Simulation summary

Co migration along the Σ5 (210)[001] symmetric tilt grain boundary in fcc Ir | r2SCAN (remark: this method missed its lab check) | Arrhenius activation energy for diffusion along [001], including any point-defect formation term: 2.52 eV | Arrhenius activation energy for diffusion along [1-20], including any point-defect formation term: 3.02 eV | minimum activation energy over directions, referenced to bulk diffusion: -1.55 eV | segregation-corrected activation energy difference, Qgb + E_seg − Q_bulk (easiest direction): -1.76 eV
diffusion of Si along the Σ11 (332)[1-10] symmetric tilt GB in fcc Al | PBEsol (remark: the same calculation in r2SCAN missed its lab check) | Arrhenius activation energy for diffusion along [1-10], including any point-defect formation term: 0.60 eV | Arrhenius activation energy for diffusion along [11-3], including any point-defect formation term: 1.15 eV | minimum activation energy over directions, referenced to bulk diffusion: -0.67 eV | segregation-corrected activation energy difference, Qgb + E_seg − Q_bulk (easiest direction): -0.92 eV
Y diffusion in bulk hcp Ru | r2SCAN (remark: this method missed its lab check) | activation energy of diffusion, Ea, with any defect formation energy included: 4.32 eV
Mg migration along the Σ5 (310)[001] symmetric tilt grain boundary in fcc Rh | r2SCAN (remark: this method missed its lab check) | Arrhenius activation energy for diffusion along [1-30], including any point-defect formation term: 1.90 eV
diffusion of C in bulk bcc Ta | r2SCAN (remark: this method missed its lab check) | activation energy of diffusion, Ea, with any defect formation energy included: 1.58 eV
Zr diffusion along the Σ5(310)[001] symmetric tilt GB in bcc Mo | r2SCAN (remark: this method missed its lab check; may depend on the cell's width) | Arrhenius activation energy for diffusion along [001], including any point-defect formation term: 2.99 eV | minimum activation energy over directions, referenced to bulk diffusion: -1.35 eV | segregation-corrected activation energy difference, Qgb + E_seg − Q_bulk (easiest direction): -1.82 eV
intergranular diffusion of Si along the Σ13 (510)[001] symmetric tilt grain boundary of bcc W | r2SCAN (remark: this method missed its lab check; may depend on the cell's width) | Arrhenius activation energy for diffusion along [1-50], including any point-defect formation term: 5.48 eV | minimum activation energy over directions, referenced to bulk diffusion: -1.59 eV | segregation-corrected activation energy difference, Qgb + E_seg − Q_bulk (easiest direction): -3.67 eV
Hf diffusion in bulk fcc Cu | r2SCAN (remark: this method missed its lab check) | activation energy of diffusion, Ea, with any defect formation energy included: 1.65 eV
interphase-boundary diffusion of Ti along coincidence-matched Cu(111)/Ta-terminated WC-prototype TaN(0001), coincidence-site match of 4:3 surface cells, θ = 30°, TaN strain -0.6%, -0.6% | RPBE (remark: the same calculation in r2SCAN missed its lab check; an idealized interface) | Arrhenius activation energy for diffusion along [-101], including any point-defect formation term: 1.10 eV | Arrhenius activation energy for diffusion along [1-21], including any point-defect formation term: 1.10 eV | minimum activation energy over directions, referenced to bulk diffusion: -0.52 eV | segregation-corrected activation energy difference, Qgb + E_seg − Q_bulk (easiest direction): -0.88 eV
B diffusion along the coincidence interface of Rh(111) with β-Si3N4(0001), matched at 25:3 surface cells, rotated by 30°, Si3N4 strained by 2% and 2% | PBEsol (remark: the same calculation in r2SCAN missed its lab check; an idealized interface) | Arrhenius activation energy for diffusion along [-101], including any point-defect formation term: 1.32 eV | Arrhenius activation energy for diffusion along [1-21], including any point-defect formation term: 1.32 eV | minimum activation energy over directions, referenced to bulk diffusion: -0.99 eV | segregation-corrected activation energy difference, Qgb + E_seg − Q_bulk (easiest direction): -1.86 eV
Si diffusion along the coincidence interface of Mo(001) with TiN(001), coincidence-site match of 8:9 surface cells, θ = 45°, TiN strain -0.7%, -0.7% | r2SCAN (remark: this method missed its lab check; an idealized interface) | Arrhenius activation energy for diffusion along [010], including any point-defect formation term: 3.50 eV | Arrhenius activation energy for diffusion along [-100], including any point-defect formation term: 3.50 eV | minimum activation energy over directions, referenced to bulk diffusion: -0.73 eV | segregation-corrected activation energy difference, Qgb + E_seg − Q_bulk (easiest direction): -2.59 eV